First-principles data

| crystal | symmetry | case | method | volume per atom [Å³ per atom] |
|---|---|---|---|---|
| KTlInTiCl$_{6}$ | R3 | +1% biaxial strain parallel to (11$\bar{2}$0) | r²SCAN | 29.8 |